DFT results

Compound & Space group & Method & Result \\
\hline
ZnBa$_{3}$O$_{4}$ (11$\bar{2}$0) & R$\bar{3}$c & r2SCAN+rVV10 & surface formation energy 0.92 J m⁻² \\
SnCu$_{2}$La$_{2}$ & P4/mbm & DFT (r2SCAN) & modulus of elasticity in shear 24 GPa; E 63 GPa \\